Calculated properties

crystal  symmetry  functional  result
Y<sub>5</sub>Sn<sub>3</sub>  P6<sub>3</sub>/mcm, hexagonal  r²SCAN+rVV10  elongation of the equilibrium crystal habit 1; ECS flatness 1.18; dominant facet family's share of the equilibrium crystal shape (ECS) area 36 %; weighted surface energy γ̄ (Wulff shape) 1.288 J m⁻²; ΔE<sub>f</sub> (5 nm particle) -0.614 eV per atom; Wulff shape sphericity Ψ 0.97
Tl<sub>3</sub>HoSe<sub>3</sub>  P2<sub>1</sub>/m, monoclinic  r²SCAN+rVV10  mass density 7.77 g/cc; energy relative to competing phases 7 meV atom⁻¹